Simulation summary

Within r2SCAN+rVV10, the reaction Ga(CH3)3(g) + NH2* → NH(Ga(CH3)2)* + CH4(g) (exchange with a surface group; the two bonds swap partners) at a surface Ga atom on otherwise clean GaN(10-10) (a neighbouring N bears H, 1.32 nm² cell) (remark: the saddle covers only a later part of the step) is found to have a transition-state interatomic distance of the Ga–N bond made in the reaction of 1.96 Å, a transition-state interatomic distance of the C–H bond made in the reaction of 1.28 Å, a TS bond length of the Ga–C bond that is cleaved of 3.86 Å, a TS bond length of the N–H bond that is cleaved of 1.55 Å and a lower bound on the imaginary mode frequency at the first-order saddle point of 898 cm^-1.